Simulation summary

Within r2SCAN meta-GGA, Li_Ti in a-Ru₅₀Ti₅₀ (averaged over the different sites) (remark: this method missed its lab check; a learned potential made the glass; only 1 site gave a value; sites were chosen for an easy hop of the host's atom) is found to have a Q − Q_self for the vacancy hop, with Ti as the self-diffusing atom (barrier difference less binding) of -0.35 eV.